formula, case, method, remark, result
oxygen vacancy (V_O) close to the interface between amorphous HfO2 and amorphous In3GaZn2O8, "z = 0.7 Å into a-In3GaZn2O8 (z = 0 at interface 2), bonding neighbors: 1 Hf, 3 In", HISS, one site in one model; a metastable level in HSE06; the glass itself may hold the carrier; the same calculation in HSE06 missed its lab check, thermodynamic transition level ε(+1/0) relative to the valence band maximum of amorphous In3GaZn2O8 2.68 eV
an In vacancy with added 3 H near the interface of amorphous Al2O3 on amorphous In3GaZn2O8, 2.3 Å into the amorphous In3GaZn2O8 from interface 1, HISS, one site in one model; a metastable level in HSE06; the glass itself may hold the carrier; the same calculation in HSE06 missed its lab check, thermodynamic transition level ε(+2/+1) relative to the valence band maximum of amorphous In3GaZn2O8 2.32 eV; thermodynamic transition level ε(+1/0) relative to the valence band maximum of amorphous In3GaZn2O8 0.87 eV